Computed values

1. C$_{16}$H$_4$N$_2$S$_2$F$_6$ in No. 2: r²SCAN+rVV10 elastic stiffness constant C$_{11}$ 18.8 GPa, elastic stiffness constant C$_{12}$ 8.3 GPa, elastic stiffness constant C$_{13}$ 9.4 GPa, elastic stiffness constant C$_{22}$ 28.6 GPa, elastic stiffness constant C$_{23}$ 4.7 GPa, elastic stiffness constant C$_{33}$ 67.0 GPa
2. O$_6$Ta$_2$Ti in No. 136: HSE calculated E$_{gap}$ 0.94 eV
3. Ru$_5$Y$_6$Zn in No. 65: r²SCAN orbital-resolved DOS at E$_F$ for Y 4d (eV⁻¹ per Y atom) 0.40, orbital-resolved DOS at E$_F$ for Ru 4d (eV⁻¹ per Ru atom) 0.41, orbital-resolved DOS at E$_F$ for Zn 3d (eV⁻¹ per Zn atom) 0.013
4. FeS$_4$Zr$_2$ in No. 8: r²SCAN volume 19.9 Å³/atom
5. PdCuAg4 in C2/m: r²SCAN imaginary dielectric function ε$_2$ (interband only) at 3 eV 7.0, imaginary dielectric function ε$_2$ (interband only) at 5 eV 4.0
6. MgNpO$_4$ in No. 65: HSE calculated minimum vertical gap between the valence and conduction bands 3.22 eV
7. Zr3TiBi2 in Immm: r²SCAN average QTAIM atomic volume of Zr 18.9 Å³, average QTAIM atomic volume of Ti 15.0 Å³, average QTAIM atomic volume of Bi 33.0 Å³
8. Ag$_7$Ba$_2$Zn$_2$ in No. 12: r²SCAN DOS at the Fermi level 0.46 per eV per atom
9. CsSnBO3 in P213: r²SCAN average QTAIM atomic volume of Cs 39.9 Å³, average QTAIM atomic volume of Sn 28.5 Å³, average QTAIM atomic volume of B 1.7 Å³, average QTAIM atomic volume of O 18.2 Å³
10. BRu in No. 71, 99Ru Mössbauer spectrum: r²SCAN Ru Mössbauer isomer shift with respect to ruthenium metal -0.29 mm/s, quadrupolar coupling constant at the Ru nucleus 0.51 mm/s, electric field gradient V$_{zz}$ at Ru 6.59 ×10²¹ V/m², asymmetry parameter of the electric field gradient at Ru 0.37
11. ordered SnAs$_{0.5}$P$_{0.5}$ in No. 38: r²SCAN K$_0$ 62 GPa
12. Cr$_2$F$_2$OSe$_2$Sr$_2$ in No. 139: r²SCAN per-atom electron population of the occupied F(2p) states 5.8, occupied F 2p band centre relative to the VBM -6.50 eV